Calculated properties

Calculations on a C atom (bonded to 2 H, C and P) of intact adsorbed BuPO3H2 on dried amorphous SiO2, with strained, exposed Si and 1.4 free OH per nm² (coverage 0.69 per nm²) with PBEsol ΔSCF on r2SCAN+rVV10 geometries (remark: not checked against measurements; one small patch, and a learned potential made the glass; the surface is metastable, as it has a lower form; at best metastable, as a reacted form is lower) yield a core-level C 1s binding-energy shift (relative to C bonded to 2 H, C and P in gaseous BuPO3H2) of 0.97 eV.